Calculated properties

formula	space group	functional	result
rhodochrosite (manganous carbonate)	-	r2SCAN+U	mean Bader charge (Mn) 1.62 e; mean Bader charge (C) 2.37 e; mean Bader charge (O) -1.33 e
ScRu2Al2 intermetallic	P4/mbm, No. 127	r2SCAN meta-GGA	mean Bader charge (Sc) 1.52 e; mean Bader charge (Ru) -2.39 e; mean Bader charge (Al) 1.63 e
Yb2Ni7 intermetallic	R-3m, No. 166	r2SCAN meta-GGA	mean Bader charge (Yb) 1.39 e; mean Bader charge (Ni) -0.40 e
Sc6As2PSe3	C2/m, No. 12	r2SCAN meta-GGA	mean Bader charge (Sc) 1.65 e; mean Bader charge (As) -1.81 e; mean Bader charge (P) -1.97 e; mean Bader charge (Se) -1.44 e
ordered Cs0.5Rb0.5InI4	R-3, No. 148	r2SCAN+rVV10	mean Bader charge (Cs) 0.86 e; mean Bader charge (Rb) 0.84 e; mean Bader charge (In) 1.15 e; mean Bader charge (I) -0.50 e
NbAg2Au8	C2/m	r2SCAN meta-GGA	mean Bader charge (Nb) 1.56 e; mean Bader charge (Ag) 0.24 e; mean Bader charge (Au) -0.26 e
Cu2Au4Zn3 intermetallic	C2/m, No. 12	r2SCAN meta-GGA	mean Bader charge (Cu) 0.24 e; mean Bader charge (Au) -0.53 e; mean Bader charge (Zn) 0.54 e
Mg3TaPt12 intermetallic	P4/mmm, No. 123	r2SCAN meta-GGA	mean Bader charge (Mg) 1.66 e; mean Bader charge (Ta) 1.88 e; mean Bader charge (Pt) -0.57 e
Na2ZnSiTe4	I-42m	r2SCAN+rVV10	mean Bader charge (Na) 0.86 e; mean Bader charge (Zn) 0.60 e; mean Bader charge (Si) 0.85 e; mean Bader charge (Te) -0.79 e
C11H16O2	P21, No. 4	r2SCAN+rVV10	mean Bader charge (C) 0.07 e; mean Bader charge (H) 0.10 e; mean Bader charge (O) -1.18 e
Sr5ZrTi4O15	R-3m	r2SCAN meta-GGA	mean Bader charge (Sr) 1.63 e; mean Bader charge (Zr) 2.62 e; mean Bader charge (Ti) 2.35 e; mean Bader charge (O) -1.34 e
magnesium manganese palladium antimonide (Mg2MnPd4Sb)	R-3m, No. 166	r2SCAN meta-GGA	mean Bader charge (Mg) 1.61 e; mean Bader charge (Mn) 0.77 e; mean Bader charge (Pd) -1.01 e; mean Bader charge (Sb) 0.04 e